V₂Ni₅Rh₂ (P1̄, #2)
functional: r²SCAN
plasma frequency: 3.33 eV
Fermi velocity vF (rms): 2.34 ×10⁵ m/s
ρ·λ: 11.3 ×10⁻¹⁶ Ω m²
plasma frequency along the direction where it is lowest: 2.57 eV
maximum plasma frequency: 3.88 eV
product of resistivity and electron mean free path along the most favourable axis: 8.65 ×10⁻¹⁶ Ω m²

HoCu₄In (F4̄3m, #216)
functional: r²SCAN
plasma frequency: 1.35 eV
Fermi velocity vF (rms): 4.38 ×10⁵ m/s
ρ·λ: 142 ×10⁻¹⁶ Ω m²

Mn2RuIr9 (P4/mmm)
functional: r²SCAN
plasma frequency: 4.89 eV
Fermi velocity vF (rms): 4.16 ×10⁵ m/s
ρ·λ: 9.09 ×10⁻¹⁶ Ω m²
plasma frequency along the direction where it is lowest: 3.23 eV
maximum plasma frequency: 5.54 eV
product of resistivity and electron mean free path along the most favourable axis: 7.21 ×10⁻¹⁶ Ω m²

Ni₃RhS₆ (R3, #146)
functional: r²SCAN
plasma frequency: 1.41 eV
Fermi velocity vF (rms): 2.31 ×10⁵ m/s
ρ·λ: 64.5 ×10⁻¹⁶ Ω m²
plasma frequency along the direction where it is lowest: 1.35 eV
maximum plasma frequency: 1.51 eV
product of resistivity and electron mean free path along the most favourable axis: 59.9 ×10⁻¹⁶ Ω m²

Sr₃AuGe₃ (C2/m, #12)
functional: r²SCAN
plasma frequency: 2.19 eV
Fermi velocity vF (rms): 4.06 ×10⁵ m/s
ρ·λ: 45.0 ×10⁻¹⁶ Ω m²
plasma frequency along the direction where it is lowest: 1.00 eV
maximum plasma frequency: 3.14 eV
product of resistivity and electron mean free path along the most favourable axis: 25.1 ×10⁻¹⁶ Ω m²

PdAuSn₄ (P4/mmm, #123)
functional: r²SCAN
plasma frequency: 6.74 eV
Fermi velocity vF (rms): 10.2 ×10⁵ m/s
ρ·λ: 11.5 ×10⁻¹⁶ Ω m²
plasma frequency along the direction where it is lowest: 6.67 eV
maximum plasma frequency: 6.87 eV
product of resistivity and electron mean free path along the most favourable axis: 11.1 ×10⁻¹⁶ Ω m²

Au₈ZnAl₂ (C2/m, #12)
functional: r²SCAN
plasma frequency: 5.82 eV
Fermi velocity vF (rms): 10.8 ×10⁵ m/s
ρ·λ: 16.2 ×10⁻¹⁶ Ω m²
plasma frequency along the direction where it is lowest: 5.55 eV
maximum plasma frequency: 6.03 eV
product of resistivity and electron mean free path along the most favourable axis: 14.9 ×10⁻¹⁶ Ω m²

Ho₂Co₃Ga₉ (Cmcm, #63)
functional: r²SCAN
plasma frequency: 2.93 eV
Fermi velocity vF (rms): 3.81 ×10⁵ m/s
ρ·λ: 23.4 ×10⁻¹⁶ Ω m²
plasma frequency along the direction where it is lowest: 2.24 eV
maximum plasma frequency: 3.28 eV
product of resistivity and electron mean free path along the most favourable axis: 19.0 ×10⁻¹⁶ Ω m²